DFT results

With the Bethe-Salpeter equation for an X-ray absorption spectrum (on r2SCAN's bands), we obtain for nitrogen trifluoride (NF<sub>3</sub>) in I-43m a cross-section at the first peak of the F K edge by the Bethe-Salpeter equation of 4.81 Mb.